The band of the antisymmetric Hf-O stretch of OH bonded to two Hf (mixed with the Hf-F stretch of F bonded to Hf and W; one mode per cell) at the reacting site after the step O-H* + WF6 → O-WF5* + HF on hydroxylated m-HfO2(-111) (2.3 terminal OH and 2.3 μ-OH per nm²) (1.3 nm² per periodic cell) was studied in rev-vdW-DF2 (remark: such values missed their lab check in r2SCAN+rVV10; other bonds also changed, which the equation doesn't show; the product may have lower forms; less sure, as it couples to atoms that were held), where its vibrational frequency in the harmonic approximation equals 408 cm-1. The band of the bend of OH bonded to La and Si (mixed with the bend of OH bonded to Si; Si-O stretch of OH bonded to Si; one mode per cell) at the reacting site before the step La-O-H* + HfCl4 → La-O-HfCl3* + HCl (earlier: LaCp3 binds at O-H and loses Cp as CpH, then H2O replaces the grafted group's Cp with OH, releasing CpH (twice)) on hydroxylated α-cristobalite SiO2(101) (single silanols, 4.9 OH/nm²) (1.6 nm² per periodic cell) was studied in GGA-PBEsol (remark: not checked against measurements; other bonds also changed, which the equation doesn't show), where its surface-normal component of the infrared intensity per cell equals 19 km/mol.